Simulation summary

F substituting for O in a stack of amorphous HfO2 sandwiched between TiN(001) electrodes, with 5.2 nm⁻² of excess O, 9.5 Å from the electrode's outer plane at interface 1, in the amorphous HfO2, at a site bonded to 4 Hf, 8.6×10¹³ per cm² by LAK (remark: one site in one model) => charge state at the electrode's Fermi level 1 e, number of Bader electrons that the electrode gains from the defect 0.35, Bader charge of the F atom -0.83 e
substitutional Al_Hf in a W(110)/m-HfO2(010)/W(110) stack with 5.6 excess O atoms per nm², 10.6 Å from the electrode's outer plane at interface 2, in the monoclinic HfO2, at a site bonded to 7 O, 9.4×10¹³ per cm² by hybrid DFT (HSE06) (remark: one site in one model) => charge state at the electrode's Fermi level -1 e, number of Bader electrons that the electrode gains from the defect -0.42, length of the Al atom's shortest bond, to O 1.85 Å, Bader charge of the Al atom 2.59 e
substitutional N on the O site in the Mo(110)/m-HfO2(010)/Mo(110) metal–insulator–metal stack, 9.7 Å from the electrode's outer plane at interface 1, in the monoclinic HfO2, at a site bonded to 3 Hf, 9.4×10¹³ per cm² by hybrid DFT (HSE06) (remark: one site in one model) => charge state at the electrode's Fermi level -1 e, number of Bader electrons that the electrode gains from the defect -0.27, length of the N atom's shortest bond, to Hf 1.99 Å, Bader charge of the N atom -1.70 e
O vacancy in a Ti3AlC(001)/amorphous HfO2/Ti3AlC(001) stack, 6.1 Å from the electrode's outer plane at interface 1, in the amorphous HfO2, at a site bonded to 3 Hf, 7.2×10¹³ per cm² by DFT (r2SCAN) (remark: one site in one model; the oxide holds a little charge at the Fermi level) => charge state at the electrode's Fermi level 0.00 e
H_i in an m-ZrO2(010) stack between TiN(001) electrodes with 5.5 O/nm² in excess, 7.6 Å from the electrode's outer plane at interface 1, in the monoclinic ZrO2, 9.2×10¹³ per cm² by DFT (r2SCAN) (remark: one site in one model) => charge state at the electrode's Fermi level 1 e, number of Bader electrons that the electrode gains from the defect 0.37, Bader charge of the H atom 0.59 e, length of the H atom's shortest bond, to O 0.970 Å
oxygen vacancy defect in an amorphous Al2O3 capacitor with top and bottom TiN(001) electrodes and 5.2 more oxygen atoms per nm², 7.6 Å from the electrode's outer plane at interface 1, in the amorphous Al2O3, at a site bonded to 3 Al, 8.6×10¹³ per cm² by LAK (remark: one site in one model; includes another atom's leaving its site) => charge state at the electrode's Fermi level 2 e, number of Bader electrons that the electrode gains from the defect 0.81
V_O in TiN(111)/o-Hf0.5Zr0.5O2/TiN(111) with 5.6 excess O/nm², 8.9 Å from the electrode's outer plane at interface 1, in the orthorhombic Hf0.5Zr0.5O2, at a site bonded to 2 Hf + 2 Zr, 6.3×10¹³ per cm² by DFT (r2SCAN) (remark: one site in one model; the oxide holds a little charge at the Fermi level) => charge state at the electrode's Fermi level 0.00 e
La-for-Al substitution in the Mo(110)/a-Al2O3/Mo(110) stack (excess O: 6.2 nm⁻²), 9.1 Å from the electrode's outer plane at interface 2, in the amorphous Al2O3, at a site bonded to 4 O, 8.9×10¹³ per cm² by hybrid DFT (HSE06) (remark: one site in one model; the defect moves or rebonds away from this site) => charge state at the electrode's Fermi level 0.00 e, number of Bader electrons that the electrode gains from the defect 0.05, length of the La atom's shortest bond, to O 2.3 Å, Bader charge of the La atom 2.19 e